DFT results

[r²SCAN] α-quartz GeO2, vacancy–hydrogen complex (Vac_O–H_i), charge state +1 (remark: the vacancy's electrons may be shared out unevenly): average net Bader charge of 2 oxygen atoms at a distance of 2.9 Å from the defect centre = -1.25 e, Bader charge of one Ge atom 3.0 Å from the defect center = 2.51 e, Bader charge of one Ge atom 3.3 Å from the defect center = 2.51 e, Bader charge of one O atom 3.4 Å from the defect center = -1.24 e, Bader charge of one O atom 3.7 Å from the defect center = -1.25 e, Bader charge of one Ge atom 3.8 Å from the defect center = 2.52 e
[ωB97M-V//ωB97X-D3(BJ)] gas-phase reaction Ru(cyclo[CHCHCHCHN])(EtCp) + Si(NH2)4 → Ru(EtCp)(NH2) + Si(NH2)3(cyclo[NCHCHCHCH]), second reactant: a molecular model of an amino group; surface modeled: silicon nitride: transmission coefficient κ (Eckart tunneling, highest TS, 100 °C) = 1, transmission coefficient κ (Eckart tunneling, highest TS, 200 °C) = 1, transmission coefficient κ (Eckart tunneling, highest TS, 300 °C) = 1, transmission coefficient κ (Eckart tunneling, highest TS, 400 °C) = 1
[r²SCAN+rVV10] wurtzite GaN doped with 33.3% La on the cation sites, (0001) monodomain film, in-plane biaxial strain -3%, a single quasi-random Ga32La16N48 configuration (remark: not checked against measurements): piezoelectric coefficient e31 = -1.01 C/m2, piezoelectric coefficient e15 = -0.80 C/m2, piezoelectric modulus e31,f of a laterally clamped film = -0.74 C/m2
[B2GP-PLYP-D3(BJ)//ωB97X-D3(BJ)] gas-phase electron-impact dissociative ionization C2H3Cl + e⁻ → H⁺ + CH2CCl + 2e⁻, parent molecule: chloroethylene (remark: this method's mean absolute error is over its lab check's limit): minimum energy thermochemically required for the reaction at 0 K = 18.14 eV
[PBEsol + transition-state theory with r²SCAN vibrations] W (Im-3m) (remark: the same calculation in r2SCAN missed its lab check on diffusion in compounds, but not in pure metals): E_a of the net-transport (non-tracer) diffusivity of W at 300 °C = 5.13 eV, log10 of the mass-transport (non-tracer) diffusion coefficient of W in cm²/s at 100 °C = -70.6, log10 of the mass-transport (non-tracer) diffusion coefficient of W in cm²/s at 300 °C = -46.4, log10 of the mass-transport (non-tracer) diffusion coefficient of W in cm²/s at 400 °C = -39.7
[HSE] 4H-SiC (P63mc), interstitial O next to interstitial O, 4H polytype, charge +1, spin 1/2, about Cs symmetry, nucleus: Si with 1 O at 1.71 Å and 3 C at 1.84 to 1.86 Å, 2.53 Å from the atom with the most spin (remark: this charge is never the stable one; the isotropic part lacks core polarization): ²⁹Si isotropic hyperfine coupling constant = -30.3 MHz, axial spin-dipolar term b of the ²⁹Si A-tensor (A∥ = a_iso + 2b) = -0.90 MHz
[r²SCAN+rVV10//rev-vdW-DF2] CH3C(CH2)CH3 on Cu(111) (remark: the same calculation in rev-vdW-DF2 missed its lab check on binding energies): harmonic Gibbs free energy of adsorption at 10 Pa and 200 °C = 0.44 eV, harmonic Gibbs free energy of adsorption at 10 Pa and 300 °C = 0.67 eV, harmonic Gibbs free energy of adsorption at 10 Pa and 400 °C = 0.90 eV
[transition-state theory on ωB97M-V//r²SCAN+rVV10] monoclinic ZrO2(-111), hydroxylated (4.5 bridging OH per nm²), reaction OH* + BuPO3H2 → O2P(OH)Bu* + H2O (BuPO3H2 = butylphosphonic acid), at a gas pressure of 10 Pa, in a 1.33 nm² simulation cell (remark: r2SCAN+rVV10 missed its lab check on sticking probabilities; an upper limit; includes a rearrangement of the surface; no saddle was found; with estimated vibrations): common logarithm of the net per-site reaction rate in s⁻¹ at 150 °C, competition from other reactions ignored = 4.3, common logarithm of the net per-site reaction rate in s⁻¹ at 250 °C, competition from other reactions ignored = 4.3, common logarithm of the net per-site reaction rate in s⁻¹ at 350 °C, competition from other reactions ignored = 4.3, common logarithm of the net per-site reaction rate in s⁻¹ at 450 °C, competition from other reactions ignored = 4.2